Computed values

crystal; space group; theory; electron density of states mass [m_e]; effective density of conduction states at 300 K [per cm³]; distance to the next conduction band [eV]; hole density of states mass [m_e]; effective density of valence states at 300 K [per cm³]; distance to the next valence band [eV]
C₂H₁₀AlB₅N₂O₁₀; Pc; r2SCAN+rVV10; 1.2; 3.4e+19; 0.57; 27; 3.5e+21; 0.00